Computed values

tetragonal CuSrSb₂ [P4/nmm] by r²SCAN+rVV10 -> Sr 4d projected DOS at the Fermi level (states/eV per Sr atom) 0.34, Cu 3d projected DOS at the Fermi level (states/eV per Cu atom) 0.19, Sb 5s projected DOS at the Fermi level (states/eV per Sb atom) 0.020, Sb 5p projected DOS at the Fermi level (states/eV per Sb atom) 0.58
Ba3Rh3Sn [Cmcm] by DFT (r2SCAN) (remark: metallic, and in good metals electrons carry most of the heat) -> Pugh ratio (K/G) 2.64, vl 3.21 km/s, sound velocity vT (shear mode) 1.61 km/s, mean sound velocity vm 1.81 km/s, Debye temp. 178 K, minimum lattice thermal conductivity κ_min 0.39 W/m·K
ScCoAl [P-62m] by DFT (r2SCAN) -> E_form -0.41 eV per atom
monoclinic AgSrF₄ [C2/m] by DFT (r2SCAN) -> Pugh ratio (K/G) 1.99, vl 4.19 km/s, sound velocity vT (shear mode) 2.30 km/s, mean sound velocity vm 2.56 km/s, Debye temp. 306 K, minimum lattice thermal conductivity κ_min 0.79 W/m·K
monoclinic AlBaSbS₄ [P2₁/m] by r²SCAN+rVV10 -> E_form -1.29 eV per atom
Ti4GeTe8 [R3m] by r²SCAN+rVV10 -> Ti 3d projected DOS at the Fermi level (states/eV per Ti atom) 0.92, Ge 4s projected DOS at the Fermi level (states/eV per Ge atom) 0.13, Ge 4p projected DOS at the Fermi level (states/eV per Ge atom) 0.18, Te 5s projected DOS at the Fermi level (states/eV per Te atom) 0.011, Te 5p projected DOS at the Fermi level (states/eV per Te atom) 0.097
orthorhombic CuRhSr [Imma] by DFT (r2SCAN) -> hyperbolic spectral bandwidth Δ(ħω) 0.00 eV, average interband ε₂ between 800 and 2500 nm 33
W2FeIr9 [P4/mmm] by DFT (r2SCAN) -> principal component of the electric field gradient at the iron site -0.54 ×10²¹ V/m², (Vxx − Vyy)/Vzz at the Fe site 0.23